First-principles data

Within DFT-r2SCAN, Y₆AmO₁₂ (No. 148) is found to have an avg. Bader vol. (Y) of 12.5 Å³, an avg. Bader vol. (Am) of 13.9 Å³ and an avg. Bader vol. (O) of 14.7 Å³.
K₃BiZn₂O₆ (No. 12) was studied in DFT-r2SCAN, where its r2SCAN band gap before spin-orbit correction equals 1.82 eV.
CaPtAuSb₂ (No. 11) was studied in DFT-r2SCAN, where its computed SOC-corrected band gap equals 0.00 eV.
Tl₅AcS₄ (No. 12) was studied in r²SCAN+rVV10, where its average Bader charge of Tl equals 0.51 e, its average Bader charge of Ac equals 2.04 e and its average Bader charge of S equals -1.15 e.